Simulation summary

With r2SCAN+rVV10//rev-vdW-DF2, we obtain for atomic H adsorbed on Al/Ni-terminated NiAl(110) precovered with 1.2 iPr-dad per nm² (1.64 nm² cell, iPr-dad: 1,4-diisopropyl-1,4-diazabutadiene) (remark: the same calculation in rev-vdW-DF2 missed its lab check on clean surfaces) a ΔE_form, H2(g) reference of -0.44 eV.

Calculations on the CHOH adsorbate on Mo(110) precovered with ethylcyclopentadienyl at an areal density of 2.3 nm⁻² (A = 1.75 nm²) with rev-vdW-DF2 (remark: this method missed its lab check on clean surfaces) yield a formation energy taking CH4(g), H2O(g) and H2(g) as reference states of 1.18 eV.